DFT results

[r2SCAN] melt-quenched amorphous InGaZnO4 (quench rate 270 K/ps), O atom (bonded to 1 In and 2 Zn; 2.75 Å from the defect) at an O vacancy holding one H (charge -1; as H on metal; the missing O was bonded to 1 In, 1 Ga and 2 Zn; nearest metals Ga at 1.7 Å, Zn at 1.9 Å, In at 2.1 Å, Zn at 2.2 Å and Zn at 3.4 Å) (remark: such values missed their lab check; a learned potential made the glass; metals trap two of the electrons, and in HSE06 such forms are almost never as stable as charge +1): quadrupole coupling C_Q of ¹⁷O = 2.84 MHz, field-gradient asymmetry η = 0.82
[r2SCAN] Ga-Zn-O in the amorphous phase (Ga:Zn at. ratio 1:1), O atom (bonded to 1 Ga and 3 Zn at 1.91 to 2.08 Å), defect-free, quenched sample 7 (remark: such values missed their lab check; a learned potential made the glass): quadrupole coupling C_Q of ¹⁷O = 1.67 MHz, field-gradient asymmetry η = 0.82
[HSE06 on r2SCAN geometries] In-Zn-O in the amorphous phase (In:Zn at. ratio 1:3), O atom (bonded to 4 Zn; 2.98 Å from the defect) at an O vacancy holding one H (charge +1; as H on metal; the missing O was bonded to 2 In and 2 Zn; nearest metals Zn at 1.9 Å, Zn at 2.2 Å, In at 2.4 Å, In at 2.4 Å and Zn at 3.1 Å) (remark: such values missed their lab check; a learned potential made the glass): quadrupole coupling C_Q of ¹⁷O = 1.87 MHz
[HSE06 on r2SCAN geometries] amorphous 10:1:1 indium-gallium-zinc oxide, O atom (bonded to 3 In and 1 Ga; 2.95 Å from the defect) at an O vacancy (charge +2; the missing O was bonded to 3 In and 1 Ga; nearest metals Ga at 2.2 Å, In at 2.3 Å, In at 2.8 Å and Ga at 3.9 Å) (remark: such values missed their lab check; a learned potential made the glass; includes a lasting rearrangement of the glass): quadrupole coupling C_Q of ¹⁷O = -2.14 MHz
[r2SCAN] In-Zn-O in the amorphous phase (In:Zn at. ratio 2:1), O atom (bonded to 2 In and 1 Zn at 2.02 to 2.34 Å), defect-free, quenched sample 6 (remark: such values missed their lab check; a learned potential made the glass): quadrupole coupling C_Q of ¹⁷O = -5.18 MHz, field-gradient asymmetry η = 0.51
[r2SCAN] amorphous Ga-Zn oxide (Ga:Zn = 5:1), O atom (bonded to 3 Ga at 1.85 to 1.90 Å), defect-free, quenched sample 5 (remark: such values missed their lab check; a learned potential made the glass): quadrupole coupling C_Q of ¹⁷O = 4.48 MHz, field-gradient asymmetry η = 0.12
[LAK on r2SCAN geometries] amorphous 1:4:1 indium-gallium-zinc oxide, O atom (bonded to 3 Ga; 3.39 Å from the defect) at an O vacancy holding two H (charge 0; as two H on metals; the missing O was bonded to 2 Ga and 1 Zn; nearest metals Ga at 1.8 Å, Ga at 2.4 Å, Zn at 2.6 Å, Ga at 3.0 Å and Ga at 3.6 Å) (remark: such values missed their lab check; a learned potential made the glass; includes a lasting rearrangement of the glass): quadrupole coupling C_Q of ¹⁷O = 5.41 MHz
[HSE06 on r2SCAN geometries] amorphous In-Ga-Zn oxide (In:Ga:Zn = 2:1:3), O atom (neighbours Ga at 1.99 Å (which has 5 O), Zn at 2.03 Å (4 O), Zn at 2.03 Å (4 O), In at 2.22 Å (5 O); 2.44 Å from the defect) at an O vacancy holding one H (charge +1; as H on metal; the missing O was bonded to 3 In and 1 Zn; nearest metals In at 2.0 Å, In at 2.1 Å, Zn at 2.5 Å, In at 2.6 Å and Zn at 3.2 Å) (remark: such values missed their lab check; a learned potential made the glass; the sign means little, as η is near 1): quadrupole coupling C_Q of ¹⁷O = 1.69 MHz, field-gradient asymmetry η = 0.92
[LAK on r2SCAN geometries] amorphous 4:1:1 indium-gallium-zinc oxide, O atom (of a hydroxyl; neighbours In at 2.09 Å (which has 6 O), In at 2.19 Å (5 O); H at 0.976 Å; 0.98 Å from the defect) at interstitial H (charge +1; as a hydroxyl; nearest metals Zn at 2.5 Å, In at 2.6 Å, In at 2.6 Å, In at 3.3 Å and Zn at 3.4 Å) (remark: such values missed their lab check; a learned potential made the glass; the sign means little, as η is near 1): quadrupole coupling C_Q of ¹⁷O = -6.73 MHz, field-gradient asymmetry η = 0.85
[HSE06 on r2SCAN geometries] In-Zn-O in the amorphous phase (In:Zn at. ratio 1:2), O atom (bonded to 2 In and 2 Zn at 1.96 to 2.25 Å), defect-free, quenched sample 5 (remark: such values missed their lab check; a learned potential made the glass): quadrupole coupling C_Q of ¹⁷O = -3.81 MHz
[r2SCAN] amorphous 3:2:1 indium-gallium-zinc oxide, O atom (bonded to 2 In and 2 Ga at 1.92 to 2.30 Å), defect-free, quenched sample 5 (remark: such values missed their lab check; a learned potential made the glass): quadrupole coupling C_Q of ¹⁷O = -1.44 MHz, field-gradient asymmetry η = 0.74
[r2SCAN] In-Ga-O in the amorphous phase (In:Ga at. ratio 1:1), O atom (bonded to 2 In and 1 Ga at 1.82 to 2.34 Å), defect-free, quenched sample 6 (remark: such values missed their lab check; a learned potential made the glass): quadrupole coupling C_Q of ¹⁷O = 3.66 MHz, field-gradient asymmetry η = 0.83
[HSE06 on r2SCAN geometries] amorphous 2:3:1 indium-gallium-zinc oxide, O atom (bonded to 3 Ga; 3.44 Å from the defect) at interstitial H (charge +1; as a hydroxyl; nearest metals Ga at 2.5 Å, In at 2.6 Å, Ga at 2.7 Å, In at 2.9 Å and Ga at 2.9 Å) (remark: such values missed their lab check; a learned potential made the glass): quadrupole coupling C_Q of ¹⁷O = 6.18 MHz
[r2SCAN] amorphous 5:1:6 indium-gallium-zinc oxide, O atom (bonded to 1 In and 3 Zn; 3.49 Å from the defect) at an O vacancy holding one H (charge +1; as H on metal; the missing O was bonded to 3 In and 1 Zn; nearest metals Zn at 2.0 Å, In at 2.3 Å, In at 2.4 Å, In at 2.8 Å and In at 2.8 Å) (remark: such values missed their lab check; a learned potential made the glass): quadrupole coupling C_Q of ¹⁷O = -1.54 MHz, field-gradient asymmetry η = 0.76
[r2SCAN] In-Ga-O in the amorphous phase (In:Ga at. ratio 1:2), O atom (bonded to 1 In and 2 Ga at 1.83 to 2.16 Å), defect-free, quenched sample 7 (remark: such values missed their lab check; a learned potential made the glass): quadrupole coupling C_Q of ¹⁷O = 4.17 MHz, field-gradient asymmetry η = 0.25
[LAK on r2SCAN geometries] amorphous Ga2O3 (a-Ga2O3), O atom (bonded to 2 Ga; to 3 Ga without the defect; 3.18 Å from the defect) at interstitial H (charge -1; as a hydroxyl; nearest metals Ga at 2.5 Å, Ga at 2.5 Å, Ga at 2.7 Å, Ga at 2.9 Å and Ga at 3.1 Å) (remark: such values missed their lab check; a learned potential made the glass; metals trap two of the electrons): quadrupole coupling C_Q of ¹⁷O = 4.96 MHz
[r2SCAN] amorphous 3:1:1 indium-gallium-zinc oxide, O atom (bonded to 3 In at 2.05 to 2.28 Å), defect-free, quenched sample 5 (remark: such values missed their lab check; a learned potential made the glass): quadrupole coupling C_Q of ¹⁷O = 3.38 MHz, field-gradient asymmetry η = 0.81
[LAK on r2SCAN geometries] amorphous 1:1:2 indium-gallium-zinc oxide, O atom (bonded to 2 Ga and 1 Zn; 3.77 Å from the defect) at interstitial H (charge -1; as a hydroxyl; nearest metals Zn at 2.5 Å, Zn at 2.6 Å, Ga at 2.7 Å, In at 2.9 Å and Zn at 3.0 Å) (remark: such values missed their lab check; a learned potential made the glass; metals trap two of the electrons, and in HSE06 such forms are almost never as stable as charge +1; includes a lasting rearrangement of the glass): quadrupole coupling C_Q of ¹⁷O = 4.38 MHz
[HSE06 on r2SCAN geometries] amorphous In-Zn oxide (In:Zn = 1:1), O atom (bonded to 2 In and 2 Zn; 2.82 Å from the defect) at interstitial H (charge -1; as H on metal; nearest metals Zn at 1.6 Å, In at 1.9 Å, Zn at 2.2 Å, In at 3.2 Å and In at 3.2 Å) (remark: such values missed their lab check; a learned potential made the glass; usually not the lowest form at this charge): quadrupole coupling C_Q of ¹⁷O = 1.84 MHz
[r2SCAN] Ga-Zn-O in the amorphous phase (Ga:Zn at. ratio 2:1), O atom (bonded to 1 Ga and 2 Zn; 3.18 Å from the defect) at an O vacancy holding two H (charge +2; as one H on metal and a hydroxyl; the missing O was bonded to 2 Ga and 1 Zn; nearest metals Zn at 1.7 Å, Ga at 1.8 Å, Ga at 3.1 Å, Ga at 3.3 Å and Ga at 3.3 Å) (remark: such values missed their lab check; a learned potential made the glass; includes a lasting rearrangement of the glass): quadrupole coupling C_Q of ¹⁷O = -3.57 MHz, field-gradient asymmetry η = 0.89
[r2SCAN] Ga-Zn-O in the amorphous phase (Ga:Zn at. ratio 1:5), O atom (bonded to 1 Ga and 3 Zn; 2.58 Å from the defect) at an O vacancy holding two H (charge +2; as one H on metal and a hydroxyl; the missing O was bonded to 1 Ga and 3 Zn; nearest metals Ga at 1.8 Å, Zn at 1.9 Å, Zn at 2.5 Å, Ga at 3.2 Å and Zn at 3.2 Å) (remark: such values missed their lab check; a learned potential made the glass): quadrupole coupling C_Q of ¹⁷O = 3.34 MHz, field-gradient asymmetry η = 0.54
[HSE06 on r2SCAN geometries] In-Ga-O in the amorphous phase (In:Ga at. ratio 3:1), O atom (bonded to 3 In and 1 Ga at 1.86 to 2.27 Å), defect-free, quenched sample 6 (remark: such values missed their lab check; a learned potential made the glass): quadrupole coupling C_Q of ¹⁷O = -1.66 MHz
[r2SCAN] amorphous In-Ga-Zn oxide (In:Ga:Zn = 2:1:2), O atom (bonded to 2 Ga and 2 Zn; 3.24 Å from the defect) at an O vacancy holding two H (charge +2; as one H on metal and a hydroxyl; the missing O was bonded to 3 In and 1 Zn; nearest metals Zn at 1.9 Å, In at 2.1 Å, In at 2.2 Å, Ga at 3.7 Å and In at 3.8 Å) (remark: such values missed their lab check; a learned potential made the glass): quadrupole coupling C_Q of ¹⁷O = 4.15 MHz, field-gradient asymmetry η = 0.81
[r2SCAN] amorphous 1:3:6 indium-gallium-zinc oxide, O atom (bonded to 3 Ga and 1 Zn at 1.86 to 2.29 Å), defect-free, quenched sample 5 (remark: such values missed their lab check; a learned potential made the glass): quadrupole coupling C_Q of ¹⁷O = 2.78 MHz, field-gradient asymmetry η = 0.42